At the transition-state theory on optB88-vdW//r²SCAN+rVV10 level, the reaction Ru(dmpd)2 → C14H21Ru* + H* (by C-H scission; Ru(dmpd)2 = bis(2,4-dimethylpentadienyl)ruthenium) on bare (001) face of TiSi₂ in the C54 structure (Strukturbericht notation) (1.57 nm² cell, gas at 10 Pa) (remark: r2SCAN+rVV10 missed its lab check on sticking probabilities; a higher saddle may lie on the way; other bonds change too; the slab has a lower form) shows a log10 of the rate constant of the reverse reaction in s⁻¹ at 250 °C of 7.8 and a log10 of the reactive uptake coefficient at 250 °C of 0.0.
According to transition-state theory on r²SCAN+rVV10, the reaction Ru(dmbd)(CO)3 → C9H9O3Ru* + H* (by C-H scission; Ru(dmbd)(CO)3 = tricarbonyl(2,3-dimethylbutadiene)ruthenium) at a full inhibitor layer of acetic acid (bound by AcOH → C2H3O2* + ½ H2; 7.6 per nm²), less one molecule per cell, on clean Ru(0001) (1.57 nm² cell, gas at 10 Pa) (remark: not checked against measurements; a product has no bond to the surface, and might desorb; with estimated vibrations) has a log10 of the rate constant of the reverse reaction in s⁻¹ at 250 °C of 3.2.
According to transition-state theory on rev-vdW-DF2//r²SCAN+rVV10, the reaction Hf(NMe2)4 → C8H23HfN4* + H* (by C-H scission; Hf(NMe2)4 = tetrakis(dimethylamido)hafnium) at a full inhibitor layer of 3-hexyne (bound by hexyne → C6H9* + ½ H2; 3.4 per nm²) on clean W(110) (1.48 nm² cell, gas at 10 Pa) (remark: not checked against measurements; a product has no bond to the surface, and might desorb; an unconfirmed saddle; with estimated vibrations) has a log10 of the rate constant of the reverse reaction in s⁻¹ at 250 °C of 3.9.
At the transition-state theory on optB88-vdW//r²SCAN+rVV10 level, the reaction O-H* + MoCl5 → O-MoCl4* + HCl at a full inhibitor layer of butyltrihydroxysilane (bound by Si(nBu)(OH)3 + OH* → SiC4H11O3* + H2O; 3.6 per nm²), less one molecule per cell, on amorphous Al₂O₃ surface with an OH density of 7.2 nm⁻² (1.11 nm² cell, gas at 10 Pa) (remark: not checked against measurements; a product has no bond to the surface, and might desorb; an unconfirmed saddle; one patch of a glass that a learned potential made; the reference layer relaxed to a lower form; the slab has a lower form; with estimated vibrations) shows a log10 of the rate constant of the reverse reaction in s⁻¹ at 400 °C of 11.8.
At the transition-state theory on optB88-vdW//r²SCAN+rVV10 level, the reaction MoCl5 → MoCl4* + Cl* at a full inhibitor layer of pyridine (bound by pyridine → C5H4N* + ½ H2; 4.5 per nm²) on clean TiN(100) (1.78 nm² cell, gas at 10 Pa) (remark: not checked against measurements; each molecule is taken to wait as the bound ion; from a constrained structure, not a true saddle; the top may be a constrained point on the way into the layer; with estimated vibrations) shows a log10 of the rate constant of the reverse reaction in s⁻¹ at 400 °C of 8.1.
At the transition-state theory on rev-vdW-DF2//r²SCAN+rVV10 level, the reaction O-H* + HfCpCl3 → O-Hf(C5H5)Cl2* + HCl (HfCpCl3 = trichloro(cyclopentadienyl)hafnium) on Cu₂O(100) with 5.6 bridging OH/nm² (model of native copper oxide) (1.43 nm² cell, gas at 10 Pa) (remark: this method missed its lab check on sticking probabilities) shows a log10 of the rate constant of the reverse reaction in s⁻¹ at 250 °C of 9.5 and a log10 of the reactive uptake coefficient at 250 °C of -2.0.
At the transition-state theory on optB88-vdW//r²SCAN+rVV10 level, the reaction MoCl5 → MoCl4* + Cl* at a full inhibitor layer of 3-hexyne (bound by hexyne → C6H9* + ½ H2; 3.3 per nm²), less one molecule per cell, on bare Mo(110) (1.54 nm² cell, gas at 10 Pa) (remark: not checked against measurements; an unconfirmed saddle; other bonds change too; with estimated vibrations) shows a log10 of the rate constant of the reverse reaction in s⁻¹ at 400 °C of 7.5.
At the transition-state theory on optB88-vdW//r²SCAN+rVV10 level, the reaction Hf(MeCp)2Me(OMe) → Hf(MeCp)2(OMe)* + Me* (Hf(MeCp)2Me(OMe) = methoxo(methyl)bis(methylcyclopentadienyl)hafnium) at a full inhibitor layer of 3-hexyne (bound by hexyne → C6H9* + ½ H2; 2.7 per nm²) on clean Cu(111) (1.48 nm² cell, gas at 10 Pa) (remark: not checked against measurements; a product has no bond to the surface, and might desorb; an unconfirmed saddle; the inhibitors move aside, over an unknown barrier; with estimated vibrations) shows a log10 of the rate constant of the reverse reaction in s⁻¹ at 250 °C of 2.0.
According to transition-state theory on r²SCAN+rVV10, the reaction O-H* + WF6 → O-WF5* + HF on native-oxide model for ruthenium consisting of a disordered RuO₂ layer on Ru(0001) with 3.8 OH per square nanometre (1.57 nm² cell, gas at 10 Pa) (remark: this method missed its lab check on sticking probabilities; a lower path may exist; one patch of a glass that a learned potential made; other bonds change too; with estimated vibrations) has a log10 of the rate constant of the reverse reaction in s⁻¹ at 250 °C of 11.1.
At the transition-state theory on r²SCAN+rVV10 level, the reaction O-H* + Ru(PhEt)(Et-chd) → O-Ru(PhEt)(Et-chd·H)* (Ru(PhEt)(Et-chd) = (1-ethyl-1,4-cyclohexadiene)(ethylbenzene)ruthenium) at a full inhibitor layer of acetic acid (bound by AcOH + OH* → C2H3O2* + H2O; 0.7 per nm²) on methylated amorphous SiO₂ as a model for SiOCH, with 2.8 Si–CH₃ nm⁻² and 1.4 OH nm⁻² (1.45 nm² cell, gas at 10 Pa) (remark: not checked against measurements; one patch of a glass that a learned potential made; the slab may have a lower form; with estimated vibrations) shows a log10 of the rate constant of the reverse reaction in s⁻¹ at 250 °C of 4.8.
At the transition-state theory on ωB97M-V//r²SCAN+rVV10 level, the reaction N-H* + SiMe3Cl → N-SiMe3* + HCl (SiMe3Cl = chlorotrimethylsilane) on a-Si₃N₄ with 4.3 NH₂/nm² and 4.3 NH/nm² (1.16 nm² cell, gas at 10 Pa) (remark: r2SCAN+rVV10 missed its lab check on sticking probabilities; its edge-sharing tetrahedra may be unusually reactive; one patch of a glass that a learned potential made; the adsorbed by-product has given its proton to another atom; the slab has a lower form) shows a log10 of the rate constant of the reverse reaction in s⁻¹ at 250 °C of 1.0.
At the transition-state theory on HSE06-D3(BJ)//r²SCAN+rVV10 level, the reaction OH* + Hhfac → hfac* + H2O (Hhfac = hexafluoroacetylacetone (enol)) on amorphous HfO₂ surface with an OH density of 6.7 nm⁻² (1.19 nm² cell, gas at 10 Pa) (remark: r2SCAN+rVV10 missed its lab check on sticking probabilities; one patch of a glass that a learned potential made; other bonds change too; with estimated vibrations) shows a log10 of the rate constant of the reverse reaction in s⁻¹ at 250 °C of 6.7.